Calculated properties

Q: What does LDA give for CoNi (space group Pmma) (at 10 gigapascals)?
A: The atomic volume is 9.7 Å³/atom.

Q: What does PBEsol give for KMn2Cl7 (space group Cmmm) (remark: not the ground state)?
A: The atomic volume is 26.1 Å³/atom.